Simulation summary

crystal & case & functional & calculated E$_g$ [eV] \\
\hline
TiOBr & sheet & r2SCAN meta-GGA & 0.0 \\